{"formula": "TaS2 (tantalum disulphide)", "case": "2D slab, bilayer, one layer rotated by 180°, S directly above Ta", "xc": "optB88-vdW", "work function [eV]": 6.09}
{"formula": "VS2 (vanadium(IV) sulfide)", "case": "2D slab", "xc": "PBE+D3(BJ)", "work function [eV]": 5.89}
{"formula": "C (carbon)", "case": "2D slab, 2L, θ = 0°, C-over-hollow registry", "xc": "r2SCAN+rVV10", "remark": "doubtful", "work function [eV]": 4.32}
{"formula": "GeSb2Te4 (GST-124)", "case": "2D slab, bilayer, one layer rotated by 180°, Te directly above Sb", "xc": "LDA", "remark": "doubtful", "work function [eV]": 4.23}